First-principles data

Q: What does HSE06 ΔSCF on r2SCAN+rVV10 geometries give for a surface Al atom (bonded to 3 O, and to F of the adsorbate; 0.3 Å above the adsorbate-free surface's top heavy atom) beside reacted CF3COOH (split into C2F3O2 (on Al) and H (on O)) on bare (0001) surface of α-Al2O3 (surface coverage 0.73 nm⁻²) (remark: its lab check passed, but had no case like this; its calibration, in a metal, may not carry over; other products may be lower)?
A: The Al 2p3/2 XPS peak position on a binding-energy scale zeroed at the adsorbate-free surface's vacuum level and calibrated with one measured line is 79.06 eV.